First-principles data

formula, space group, theory, remark, harmonic mean of the directional hole effective masses [m₀]
InSbSeTe2, R-3m, r²SCAN+D3(BJ), -, 0.392
InAlS3, No. 12, LDA, doubtful, 1.236
La2ScAlO6, R-3, GGA-PBEsol, doubtful, 1.011
BaMnF6, No. 166, HSE06, doubtful, 3.047